compound	space group	functional	result
In3AsP2	Cc	r2SCAN+rVV10	electron effective mass for density of states calculations 0.057 m0; effective conduction band density of states (300 K) 3.4e+17 per cm³; splitting between the lowest and second-lowest conduction bands 0.79 eV; effective hole mass 0.47 m0; m_h* (DOS) 1.2 m0; N_V (300 K) 3.3e+19 per cm³
CeRuSnH2	P63/mmc	r2SCAN	net spin moment 0.0 Bohr magnetons per atom
monoclinic La8Ag2Al	C2/m	r2SCAN	distance between the nearest lanthanum and silver atoms 3.17 Å; distance between the nearest lanthanum and aluminum atoms 3.22 Å
orthorhombic CsCuBr3	C2221	r2SCAN+rVV10 shifted to the HSE06 gap	long-wavelength limit of the optical refractive index n_∞ 2.38; electronic dielectric constant 5.64; index of refraction at 589 nm 3.30; birefringence in the long-wavelength limit 0.408; birefringence Δn at 589 nm 0.379; photon energy hν at the 1 per micron onset of direct absorption 1.84 eV
hexagonal Zn2InGaO5	P63/mmc	r2SCAN	valence-band separation E_v1 − E_v2 0.00 eV
cubic Ba2ScAsO6	Fm-3m	r2SCAN	barium electric field gradient (V_zz) 0.00 ×10²¹ V/m²; scandium electric field gradient (V_zz) 0.00 ×10²¹ V/m²; arsenic electric field gradient (V_zz) 0.00 ×10²¹ V/m²; oxygen electric field gradient (V_zz) 11.2 ×10²¹ V/m²; O-site field-gradient asymmetry parameter 0.00; unsigned quadrupole coupling constant (QCC) of O 6.91 MHz
trigonal Pd2Ag3Au	P-3m1	r2SCAN	ratio of absorption cross-section to particle volume for a small sphere suspended in water at wavelengths of 400 to 700 nm 24 μm²/μm³; ratio of absorption cross-section to particle volume for a small sphere suspended in water at wavelengths of 700 to 1350 nm 4.8 μm²/μm³
trigonal SrLaCu2Si2	P-3m1	r2SCAN	silicon electric field gradient (V_zz) -1.40 ×10²¹ V/m²; Si-site field-gradient asymmetry parameter 0.00